Simulation summary

At the r²SCAN level, LiH3As2O7 [C2/m, monoclinic] shows an electron DOS effective mass of 0.55 m_e, a conduction-band effective DOS at room temperature of 1e+19 cm⁻³, a gap to the next-higher conduction band of 1.55 eV, a hole effective mass of 21 m_e, a m*_DOS,h of 16 m_e and a valence-band effective DOS at room temperature of 1.6e+21 cm⁻³.

According to r2SCAN+rVV10, K2UO2Br4 [C2/m] has an electron DOS effective mass of 39 m_e, a conduction-band effective DOS at room temperature of 6e+21 cm⁻³, a gap to the next-higher conduction band of 0.02 eV, a hole effective mass of 2.3 m_e, a m*_DOS,h of 13 m_e and a valence-band effective DOS at room temperature of 1.1e+21 cm⁻³.

At the r²SCAN level, titanite-type AlCaSiO4F shows an electron DOS effective mass of 0.50 m_e, a conduction-band effective DOS at room temperature of 8.9e+18 cm⁻³, a gap to the next-higher conduction band of 1.53 eV, a hole effective mass of 3.8 m_e, a m*_DOS,h of 3.8 m_e and a valence-band effective DOS at room temperature of 1.9e+20 cm⁻³.

According to r²SCAN, KAg3Mg4F12 [Im-3] has an electron DOS effective mass of 0.55 m_e, a conduction-band effective DOS at room temperature of 1e+19 cm⁻³, a gap to the next-higher conduction band of 3.16 eV, a hole effective mass of 28 m_e, a m*_DOS,h of 37 m_e and a valence-band effective DOS at room temperature of 5.7e+21 cm⁻³.

According to r2SCAN+rVV10, TiSrBaS4 [P21/m, monoclinic] has an electron DOS effective mass of 2.6 m_e, a conduction-band effective DOS at room temperature of 1.1e+20 cm⁻³, a gap to the next-higher conduction band of 0.19 eV, a hole effective mass of 1.4 m_e, a m*_DOS,h of 4.4 m_e and a valence-band effective DOS at room temperature of 2.3e+20 cm⁻³.

At the r2SCAN+U level, CsFeCr2O8 [C2/m] shows an electron DOS effective mass of 5.1 m_e, a conduction-band effective DOS at room temperature of 2.9e+20 cm⁻³, a ΔE to next CB (same spin) of 0.12 eV, a hole effective mass of 3.8 m_e, a m*_DOS,h of 4.6 m_e and a valence-band effective DOS at room temperature of 2.5e+20 cm⁻³.

According to r2SCAN+U, MnCsO2 [C2/c, monoclinic] has an electron DOS effective mass of 0.86 m_e, a conduction-band effective DOS at room temperature of 2e+19 cm⁻³, a ΔE to next CB (same spin) of 0.26 eV, a hole effective mass of 5.9 m_e, a m*_DOS,h of 7.6 m_e and a valence-band effective DOS at room temperature of 5.3e+20 cm⁻³.

At the r²SCAN level, AuIr(SO4)2 [C2/m] shows an electron DOS effective mass of 4.0 m_e, a conduction-band effective DOS at room temperature of 2e+20 cm⁻³, a gap to the next-higher conduction band of 0.65 eV, a hole effective mass of 2.2 m_e, a m*_DOS,h of 4.7 m_e and a valence-band effective DOS at room temperature of 2.5e+20 cm⁻³.

At the r2SCAN+rVV10 level, ScAgTl2Cl6 [R-3, rhombohedral] shows an electron DOS effective mass of 2.9 m_e, a conduction-band effective DOS at room temperature of 1.3e+20 cm⁻³, a gap to the next-higher conduction band of 0.05 eV, a hole effective mass of 1.9 m_e, a m*_DOS,h of 9.5 m_e and a valence-band effective DOS at room temperature of 7.3e+20 cm⁻³.

According to r2SCAN+U, CoZnF4 [C2/c, monoclinic] has an electron DOS effective mass of 0.52 m_e, a conduction-band effective DOS at room temperature of 9.4e+18 cm⁻³, a ΔE to next CB (same spin) of 0.45 eV, a hole effective mass of 16 m_e, a m*_DOS,h of 12 m_e and a valence-band effective DOS at room temperature of 1.1e+21 cm⁻³.

At the r2SCAN+rVV10 level, In4CdI6 [P4/mnc, tetragonal] shows an electron DOS effective mass of 0.32 m_e, a conduction-band effective DOS at room temperature of 4.5e+18 cm⁻³, a gap to the next-higher conduction band of 0.26 eV, a hole effective mass of 0.64 m_e, a m*_DOS,h of 1.4 m_e and a valence-band effective DOS at room temperature of 4.3e+19 cm⁻³.

According to r²SCAN, BaZnBe2F8 [C2/m] has an electron DOS effective mass of 0.60 m_e, a conduction-band effective DOS at room temperature of 1.2e+19 cm⁻³, a gap to the next-higher conduction band of 1.61 eV, a hole effective mass of 24 m_e, a m*_DOS,h of 29 m_e and a valence-band effective DOS at room temperature of 3.8e+21 cm⁻³.

According to r2SCAN+rVV10, C13H18O2 [P-1, triclinic] has an electron DOS effective mass of 4.9 m_e, a conduction-band effective DOS at room temperature of 2.7e+20 cm⁻³, a gap to the next-higher conduction band of 0.26 eV, a hole effective mass of 18 m_e, a m*_DOS,h of 12 m_e and a valence-band effective DOS at room temperature of 1e+21 cm⁻³.

At the r²SCAN level, BiPd2Sc2Sb [Pm, monoclinic] shows an electron DOS effective mass of 2.7 m_e, a conduction-band effective DOS at room temperature of 1.1e+20 cm⁻³, a gap to the next-higher conduction band of 0.00 eV, a hole effective mass of 0.35 m_e, a m*_DOS,h of 0.94 m_e and a valence-band effective DOS at room temperature of 2.3e+19 cm⁻³.

At the r2SCAN+rVV10 level, TlCaCl3 [Cmcm] shows an electron DOS effective mass of 1.2 m_e, a conduction-band effective DOS at room temperature of 3.1e+19 cm⁻³, a gap to the next-higher conduction band of 0.00 eV, a hole effective mass of 2.0 m_e, a m*_DOS,h of 1.8 m_e and a valence-band effective DOS at room temperature of 6.2e+19 cm⁻³.

According to r2SCAN+rVV10, LaAg2SbSe4 [Imma] has an electron DOS effective mass of 0.60 m_e, a conduction-band effective DOS at room temperature of 1.2e+19 cm⁻³, a gap to the next-higher conduction band of 0.00 eV, a hole effective mass of 0.33 m_e, a m*_DOS,h of 0.89 m_e and a valence-band effective DOS at room temperature of 2.1e+19 cm⁻³.

According to r2SCAN+rVV10, Rb3PrTb2S6 [C2/m] has an electron DOS effective mass of 1.3 m_e, a conduction-band effective DOS at room temperature of 3.9e+19 cm⁻³, a gap to the next-higher conduction band of 0.38 eV, a hole effective mass of 0.90 m_e, a m*_DOS,h of 1.8 m_e and a valence-band effective DOS at room temperature of 5.9e+19 cm⁻³.

According to r2SCAN+rVV10, YTb3Tl4S8 [R-3m, rhombohedral] has an electron DOS effective mass of 2.3 m_e, a conduction-band effective DOS at room temperature of 8.8e+19 cm⁻³, a gap to the next-higher conduction band of 0.00 eV, a hole effective mass of 0.36 m_e, a m*_DOS,h of 0.40 m_e and a valence-band effective DOS at room temperature of 6.3e+18 cm⁻³.

According to r2SCAN+U, MoCrCsF6 [C2/c, monoclinic] has an electron DOS effective mass of 17 m_e, a conduction-band effective DOS at room temperature of 1.8e+21 cm⁻³, a ΔE to next CB (same spin) of 0.00 eV, a m*_DOS,h of 32 m_e, a valence-band effective DOS at room temperature of 4.5e+21 cm⁻³ and a separation of the two highest valence bands in the VBM spin channel of 0.00 eV.

According to r2SCAN+U, VGdO3 [Pc, monoclinic] has an electron DOS effective mass of 2.2 m_e, a conduction-band effective DOS at room temperature of 8e+19 cm⁻³, a ΔE to next CB (same spin) of 0.60 eV, a hole effective mass of 3.6 m_e, a m*_DOS,h of 8.0 m_e and a valence-band effective DOS at room temperature of 5.7e+20 cm⁻³.

According to r2SCAN+rVV10, C13H14O4 [P-1, triclinic] has an electron DOS effective mass of 15 m_e, a conduction-band effective DOS at room temperature of 1.5e+21 cm⁻³, a gap to the next-higher conduction band of 0.16 eV, a hole effective mass of 6.9 m_e, a m*_DOS,h of 8.1 m_e and a valence-band effective DOS at room temperature of 5.8e+20 cm⁻³.

According to r²SCAN, Na2PtS2 [Cmc21] has an electron DOS effective mass of 2.0 m_e, a conduction-band effective DOS at room temperature of 7.1e+19 cm⁻³, a gap to the next-higher conduction band of 0.21 eV, a hole effective mass of 1.8 m_e, a m*_DOS,h of 3.8 m_e and a valence-band effective DOS at room temperature of 1.9e+20 cm⁻³.

According to r²SCAN, LiNa2B5P2O14 [P21/m, monoclinic] has an electron DOS effective mass of 0.66 m_e, a conduction-band effective DOS at room temperature of 1.3e+19 cm⁻³, a gap to the next-higher conduction band of 1.35 eV, a hole effective mass of 11 m_e, a m*_DOS,h of 8.1 m_e and a valence-band effective DOS at room temperature of 5.8e+20 cm⁻³.

According to r2SCAN+rVV10, UCsO3Br [P21/m, monoclinic] has an electron DOS effective mass of 19 m_e, a conduction-band effective DOS at room temperature of 2e+21 cm⁻³, a gap to the next-higher conduction band of 0.00 eV, a hole effective mass of 6.7 m_e, a m*_DOS,h of 7.5 m_e and a valence-band effective DOS at room temperature of 5.2e+20 cm⁻³.

According to r2SCAN+rVV10, Ba3InP3 [Pnma] has an electron DOS effective mass of 0.57 m_e, a conduction-band effective DOS at room temperature of 1.1e+19 cm⁻³, a gap to the next-higher conduction band of 0.13 eV, a hole effective mass of 1.1 m_e, a m*_DOS,h of 1.6 m_e and a valence-band effective DOS at room temperature of 5.2e+19 cm⁻³.

At the r2SCAN+rVV10 level, Ba4AsPO [Cmcm, orthorhombic] shows an electron DOS effective mass of 0.33 m_e, a conduction-band effective DOS at room temperature of 4.8e+18 cm⁻³, a gap to the next-higher conduction band of 0.54 eV, a hole effective mass of 0.49 m_e, a m*_DOS,h of 1.0 m_e and a valence-band effective DOS at room temperature of 2.7e+19 cm⁻³.

According to r2SCAN+U, CrFeLi2O4 [P-1, triclinic] has an electron DOS effective mass of 5.8 m_e, a conduction-band effective DOS at room temperature of 3.5e+20 cm⁻³, a ΔE to next CB (same spin) of 0.05 eV, a spin splitting between the conduction band edges of 1.87 eV, a hole effective mass of 3.7 m_e and a m*_DOS,h of 2.3 m_e.

At the r2SCAN+rVV10 level, Pb2Cs3Cl4F3 [Imm2, orthorhombic] shows an electron DOS effective mass of 4.7 m_e, a conduction-band effective DOS at room temperature of 2.5e+20 cm⁻³, a gap to the next-higher conduction band of 0.00 eV, a hole effective mass of 0.68 m_e, a m*_DOS,h of 1.3 m_e and a valence-band effective DOS at room temperature of 3.8e+19 cm⁻³.

According to r²SCAN, Pu3CdRb2O12 [P1, triclinic] has an electron DOS effective mass of 5.3 m_e, a conduction-band effective DOS at room temperature of 3e+20 cm⁻³, a ΔE to next CB (same spin) of 0.16 eV, a spin splitting between the conduction band edges of 0.08 eV, a hole effective mass of 22 m_e and a m*_DOS,h of 8.9 m_e.

According to r2SCAN+rVV10, C8H6Cl4CuN4 [P21/c, monoclinic] has an electron DOS effective mass of 10 m_e, a conduction-band effective DOS at room temperature of 8.4e+20 cm⁻³, a ΔE to next CB (same spin) of 0.00 eV, a hole effective mass of 5.6 m_e, a m*_DOS,h of 6.4 m_e and a valence-band effective DOS at room temperature of 4.1e+20 cm⁻³.

According to r2SCAN+U, K2VH2F8 [P21/c] has an electron DOS effective mass of 19 m_e, a conduction-band effective DOS at room temperature of 2.1e+21 cm⁻³, a ΔE to next CB (same spin) of 0.00 eV, a spin splitting between the conduction band edges of 0.71 eV, a m*_DOS,h of 18 m_e and a valence-band effective DOS at room temperature of 2e+21 cm⁻³.

According to r2SCAN+U, FrCuVF6 [Imma] has an electron DOS effective mass of 7.0 m_e, a conduction-band effective DOS at room temperature of 4.6e+20 cm⁻³, a ΔE to next CB (same spin) of 2.41 eV, a spin splitting between the conduction band edges of 0.12 eV, a hole effective mass of 6.4 m_e and a m*_DOS,h of 5.0 m_e.